First-principles data

Formula  Symmetry  Case  Theory  Remark  Result
ordered Sc0.5Ga0.5N  P3m1  neutral Li_i, pure-element reservoirs, 36-atom supercell  PBE  doubtful: it includes the strain energy of another functional's geometry  E_form 1.57 eV
GaAlPSb  R3m  neutral Ga-on-Al antisite, 28-atom cell, from the pure elements  PET-OMAD-S (machine-learned potential)  -  E_form 0.03 eV
beta-manganese pyrovanadate  C2/m  neutral v_O (3-fold site), pure-element reservoirs, 33-atom supercell  PBE  -  E_form 4.28 eV
InSc2N3  Immm  -  PBEsol  -  volume per atom 11.7 Å³ per atom